Computed values

5-layer stack of WSe2 in AbA BcB AbA BcB CbC stacking, sites lettered from the bottom, anions in capitals by rev-vdW-DF2 (remark: not checked against measurements) => spacing between the facing atomic planes of layers 1 and 2 (from the bottom) 3.184 Å, spacing between the facing atomic planes of layers 2 and 3 (from the bottom) 3.186 Å, spacing between the facing atomic planes of layers 3 and 4 (from the bottom) 3.186 Å, spacing between the facing atomic planes of layers 4 and 5 (from the bottom) 3.176 Å
5-layer stack of MoS2 in AbA CaC BcB CbC BaB stacking, sites lettered from the bottom, anions in capitals by optB86b-vdW (remark: not checked against measurements) => spacing between the facing atomic planes of layers 1 and 2 (from the bottom) 3.036 Å, spacing between the facing atomic planes of layers 2 and 3 (from the bottom) 3.035 Å, spacing between the facing atomic planes of layers 3 and 4 (from the bottom) 3.059 Å, spacing between the facing atomic planes of layers 4 and 5 (from the bottom) 3.037 Å
5-layer stack of WS2 in AbA CaC AcA CaC AcA stacking, sites lettered from the bottom, anions in capitals by DFT-LDA (remark: not checked against measurements) => spacing between the facing atomic planes of layers 1 and 2 (from the bottom) 2.943 Å, spacing between the facing atomic planes of layers 2 and 3 (from the bottom) 2.952 Å, spacing between the facing atomic planes of layers 3 and 4 (from the bottom) 2.952 Å, spacing between the facing atomic planes of layers 4 and 5 (from the bottom) 2.946 Å
a stack of MoS2, WS2 and WS2 (bottom to top) in AbA CaC BcB stacking, sites lettered from the bottom, anions in capitals, strained to a common lattice by rev-vdW-DF2 (remark: not checked against measurements) => spacing between the facing atomic planes of layers 1 and 2 (from the bottom) 3.031 Å, spacing between the facing atomic planes of layers 2 and 3 (from the bottom) 3.049 Å